crystal  space group  system  functional  remark  result  expt.
NiB(010) surface  Cmcm  no spin  r²SCAN  -  surface energy 2.0 J/m²  -
Cs2TeSe4  C2/m  -  r2SCAN+rVV10  -  binding energy of a hydrogen-like acceptor 108.2 meV; orbital radius of a hydrogen-like acceptor 5.7 Å; binding energy of a hydrogen-like donor 59.6 meV; orbital radius of a hydrogen-like donor 9.8 Å; static permittivity that screens a point charge 12.6  -
TiCoBi(110) surface  F-43m  -  r²SCAN  on (110), next to Co and Ti  energy of NH3's fragments side by side in r2SCAN -1.72 eV  -
SrHfO3  Cmcm  -  r2SCAN+rVV10  -  density 7.69 g/cm³; energy above competing phases -46 meV/atom; cohesive energy 7.15 eV/atom  SrHfO3 (perovskite): density = 7.74 g/cm³ (from unit-cell volume)
ordered In1.5Al0.5O3  R-3  -  r²SCAN  -  energy of formation -2.2 eV per atom  -
Y3IrO6  R-3  O_i  r2SCAN, against HSE06's band edges  -  defect's acceptor level, above the valence-band top 1.05 eV; defect's deepest level, from the nearer band edge 1.37 eV  -
AgZnAl  P3m1  -  r²SCAN  -  density 7.00 g/cm³; energy above competing phases 36 meV/atom; cohesive energy 2.65 eV/atom; states at Fermi level 0.29 per eV per atom  -
Ti6C2N(113) surface  P4_2/mnm  -  r²SCAN  -  surface energy 2.7 J/m²  -
MgAl2Te4  I-4  -  HSE06  -  computed least direct gap 3.03 eV; computed band gap with spin-orbit coupling 2.72 eV  -
Mo6RuGa  Pm-3  -  r²SCAN  -  net moment 0.1 μB per atom  -
Hf2CN  R-3m  (10-14) surface  the study of adsorption in HSE06 (starting from r2SCAN's structures)  -  adsorption energy of O by HSE06 0.199 eV  -
Y3TaO4Br6  P6_3/m  no spin  r2SCAN+rVV10  -  computed band gap 2.8 eV  -
MnTiSe4  P2/m  -  r2SCAN+rVV10  -  energy of formation -1.0 eV per atom  -
VCr2B4  Immm  no spin  r²SCAN  -  density 5.87 g/cm³; cohesive energy 5.77 eV/atom; states at Fermi level 0.568 per eV per atom  -
GaTeI  Pnma  -  r2SCAN+rVV10  -  volume 35 Å³ per atom  -
ordered Ba0.75Sr0.25TiO3(211) surface  I4mm  -  r2SCAN+rVV10  -  surface energy 1.3 J/m²  -
FePd3  I4/mmm  -  r²SCAN  -  density 10.82 g/cm³; energy above competing phases 6 meV/atom; cohesive energy 4.39 eV/atom; states at Fermi level 0.46 per eV per atom  -
Ba8ZnSn7O16  Cm  -  r2SCANh  -  computed band gap 2.0 eV  -
Ti5Si4(100) surface  P4_12_12  -  r²SCAN  -  surface energy 2.2 J/m²  -
CaGe(BO3)2  R-3  -  HSE06  -  net moment 0.0 μB per atom  -
Fe2Co5Ga  Pbam  -  r²SCAN  -  volume 11 Å³ per atom  -
Fe3Co  P4/mmm  -  r²SCAN  -  shear modulus 106 GPa; Young's modulus 270 GPa  -
CsSrCl3  Pnma  -  r2SCAN+rVV10  -  shear modulus 8 GPa; Young's modulus 23 GPa  -
Mn5Co2  R-3m  neutral V_Co  r²SCAN  -  change of the net moment by a vacancy 0.64 μB  -
ScHf4N6  Cmcm  (001) surface  the study of adsorption in HSE06 (starting from r2SCAN's structures)  -  adsorption energy of CO by HSE06 -1.396 eV  -
CuRh2Te4(310) surface  Fd-3m  -  r²SCAN  -  work function 4.6 eV  -
NaAu9Zn3  C2/m  -  r²SCAN  -  energy of formation -0.2 eV per atom  -
Ta3AlC2 MAX phase  -  -  r²SCAN  -  density 12.45 g/cm³; energy above competing phases -15 meV/atom; cohesive energy 7.77 eV/atom; states at Fermi level 0.07 per eV per atom  density = 12.2 g/cm³ (theoretical density from lattice parameters)
Dy3Ni4Sn4  Immm  -  r²SCAN  -  shear modulus 50 GPa; Young's modulus 129 GPa  -
Ba5Si8O21  C2/c  N_O  r2SCAN, against HSE06's band edges  -  defect's donor level, below the conduction-band bottom 5.62 eV; depth of N's deepest level 2.18 eV; defect's acceptor level, above the valence-band top 2.18 eV  -
Hf5Si4  P41212  interstitial H  r²SCAN  -  binding energy of one added H atom 0.38 eV; volume that one added H atom takes up 1.0 Å³; change of the cell's net moment with one H atom added 0.00 μB  -
MgSb2Se4  C2/m  -  r2SCAN+rVV10  -  volume 27 Å³ per atom  -